Simulation summary

We ran r2SCAN meta-GGA on trigonal Hg2SeS (No. 154) and found that its density is 7.96 g/cm³, its energy above competing phases is 4 meV/atom and its cohesive energy is 1.85 eV/atom.
We ran r2SCAN, with HSE06's ε∞ on monoclinic BaAgS2O8 (No. 12) and found that its highest vibration at Γ, with the longitudinal shift is 1308 cm⁻¹.
When a (11-23)-oriented rhombohedral Cd5SeS4 surface (No. 160) is calculated with r2SCAN+rVV10, the surface energy is 0.66 J/m².
When rhombohedral MoY6O12 (No. 148) is calculated with r2SCAN+rVV10, the volume is 13.4 Å³ per atom.